Calculated properties

[HSE06 on r2SCAN geometries] am-InGaZnO₄, O atom (bonded to 3 In and 1 Ga; 3.59 Å from the defect) at interstitial H (charge -1; as a hydroxyl; nearest metals Ga at 2.7 Å, In at 2.8 Å, In at 2.8 Å, Zn at 2.9 Å and In at 2.9 Å) (remark: such values missed their lab check; a learned potential made the glass; it may ionize in a larger cell; metals trap two of the electrons, and in HSE06 such forms are almost never as stable as charge +1): quadrupole coupling C_Q of ¹⁷O = -2.36 MHz
[ωB97M-V/SMD//B3LYP-D4] Si–O bond cleavage in the hafnium silicate cluster model Si(OH)₃–OHf(OH)₃ by F⁻ in aqueous solution, extra explicit waters: 3, etchant: 1 M, mechanism: associative (remark: this method missed its lab check; includes the metal's uptake of water; the metal may hold too few waters; forms with a further bridge, which can be much lower, were left out): Gibbs energy of the reactant complex relative to the separated reactants (25 °C) = -49.0 kJ/mol, Gibbs energy of the first transition state relative to the separated reactants (Si-F forms, 25 °C) = 14.1 kJ/mol, Gibbs energy of the intermediate relative to the separated reactants (adduct, 25 °C) = -21.2 kJ/mol, Gibbs energy of the second transition state relative to the separated reactants (Si-O breaks, 25 °C) = -2.9 kJ/mol, Gibbs energy of the product complex relative to the separated reactants (25 °C) = -23.1 kJ/mol